DFT results

When the reaction Al(dmap)* → Al* + dmap* on Al-terminated Ni2Al3(10-11) (dmap: 1-dimethylamino-2-propoxide) is calculated with rev-vdW-DF2 (remark: DFT didn't follow the whole path), the breaking Al-N bond distance at the TS is 3.06 Å, the magnitude of the imaginary frequency at the transition state in the rigid-slab approximation is 24 cm-1, the q$_{ads}$(TS), net Bader charge is -0.82 e and the change in forward activation energy on including zero-point energy is -0.06 eV.